Crystal, Space group, Method, Formation energy [eV per atom]
HgCu2SiSeS3, No. 8, r2SCAN meta-GGA, -0.46